Computed values

Task: estimate the SevenNet-0+D3(BJ) (machine-learned potential) result for CuPt-ordered Ga2PAs in R3m.
Answer: energy of formation -0.4 eV per atom

Q: What does PBE give for Ti3Mo3Ge5 in Cm?
A: The energy of formation is 0.0 eV per atom.

Task: estimate the PBEsol result for TiCoGe in P-62m.
Answer: energy of formation -0.7 eV per atom

Task: estimate the PBEsol result for Zn6S4SeTe in P3m1.
Answer: energy of formation -0.7 eV per atom

Task: estimate the PBEsol result for NbFeP in F-43m.
Answer: energy of formation -0.8 eV per atom

Task: estimate the RPBE result for Cs2PbSnI6 in P4/m.
Answer: energy of formation -1.3 eV per atom

Q: What does PET-MAD-S 1.6 (machine-learned potential) give for Hf2TiN3 in P-3m1?
A: The energy of formation is -1.9 eV per atom.

Task: estimate the PBEsol result for SnNiTe2 in R-3m.
Answer: energy of formation -0.2 eV per atom